LaRh2In (P4/mmm) by DFT (r2SCAN) -> hyperbolic bandwidth 0.00 eV, mean imaginary part of the interband dielectric function from 800 to 2500 nm 38
Co-Ir compound Co₂Ir (Immm, No. 71) by DFT (r2SCAN) -> Co spin moment magnitude (with SOC) 2.09 μ_B, Ir spin moment magnitude (with SOC) 0.83 μ_B, net spin magnetisation including spin-orbit coupling 4.81 μB per formula unit
KAs₄O₆Cl (P6/mmm, No. 191) by r2SCAN + SOC -> spin-splitting energy ΔE (VB) 0.00 meV, VB spin-splitting coefficient α 0.00 eV Å, spin splitting of the conduction band 0.00 meV, conduction-band spin-splitting coefficient α 0.00 eV Å
W6MoCr (P4/mmm) by DFT (r2SCAN) -> G-modulus 148 GPa, Young's modulus (Y) 382 GPa, transverse contraction ratio 0.29, theoretical density 16.9 g/cm3, bulk modulus (K) 305 GPa, A^U 0.07
Ce2TiPdAs2O2 (P-4m2) by DFT (r2SCAN) -> volume 18 Å3/atom
HfPd6Cu2 (C2/m) by DFT (r2SCAN) -> interband ε2 at 0.5 eV 70, interband ε2 at 0.75 eV 56, interband ε2 at 1 eV 44, interband ε2 at 1.25 eV 36, interband ε2 at 1.5 eV 32, interband ε2 at 2 eV 23
scandium tantalum boride (ScTa₄B₆) (Cmmm, No. 65) by DFT (r2SCAN) -> mean imaginary part of the interband dielectric function from 800 to 2500 nm 32
Sr-Ir-Ag compound Sr₈IrAg₂ (C2/m, No. 12), Ir-193 Mossbauer data by r2SCAN+rVV10 -> Ir Mössbauer isomer shift with respect to iridium metal 3.14 mm/s